At the harmonic transition-state theory on rev-vdW-DF2 level, the elementary step CH<sub>3</sub>CH<sub>2</sub>OH* → CH<sub>3</sub>CH<sub>2</sub>O* + H* over Ru(0001) in the presence of 1.3 adsorbed PhEt molecules per nm² (1.59 nm² cell, PhEt: ethylbenzene) (remark: this method missed its lab check on clean surfaces' barriers; any barrier to entering the layer is left out) shows a log10 of the reaction probability per collision from the gas (300 °C, if the layer doesn't block it) of -2.0.